## HgCd₂Mg₂S₅(010) surface (Cm, #8), 6.1 Å slab
DFT-HSE06 results
calculated direct band gap: 3.053 eV

## AsS₂ (P2₁, #4), substitutional cobalt on the sulfur site (site 3 of 8), site fraction 1/16
r2SCAN+rVV10 results
total magnetic moment per cell: 1 Bohr magnetons
largest on-site spin moment: 1.307 Bohr magnetons

## ScRbS₂(11-20) surface (R-3m, #166), 5.7 Å slab
HISS results
remark: doubtful: it includes the strain energy of another functional's geometry
γ_surf: 0.65 J/m^2

## ScHfRuCo (F-43m), (110) surface, 8.9 Å film
MACE-MPA-0 (machine-learned potential) results
γ_surf: 1.83 J/m^2

## CdK₂GeO₄ (I-4, #82)
DFT-PBEsol results
remark: doubtful
hole effective mass (harmonic mean over directions): 4.988 m_e

## ordered W₀.₂Mo₀.₈N (P-6m2, #187), neutral vacant nitrogen site (site 2 of 3), 40-atom supercell
optB88-vdW results
D(E) averaged from about 0.4 eV below to about 0.4 eV above E_F: 0.522 states/eV per atom

## Pt5Pd (P4/mmm)
DFT-r2SCAN results
D(E) averaged from about 0.2 eV below to about 0.2 eV above E_F: 1.773 states/eV per atom

## GaAl4P2As3 (I-4m2), (100) surface, 7.9 Å film
DFT-HSE06 results
calculated direct band gap: 2.313 eV

## ordered WS₁.₅Te₀.₅, substitutional selenium on the sulfur site (site 2 of 3) in a sheet, 4.17% Se doping
r2SCAN+rVV10 results
remark: doubtful
VBM depth below vacuum: 6.03 eV

## Mo₂NaCs₃O₈ (P-3m1, #164)
DFT-PBEsol results
calculated maximum bandgap in the neighbourhood of the Fermi energy: 4.528 eV
calculated E_LUMO − E_HOMO: 4.528 eV

## layered perovskite distrontium ruthenate (I4/mmm, #139), substitutional sodium on the strontium site, site fraction 1/10
DFT-r2SCAN results
D(E) averaged from about 0.4 eV below to about 0.4 eV above E_F: 0.470 states/eV per atom

## Ga3PAs2 (Cmc21), (010) surface, 10.2 Å film
BEEF-vdW results
remark: doubtful: it includes the strain energy of another functional's geometry
γ_surf: 0.53 J/m^2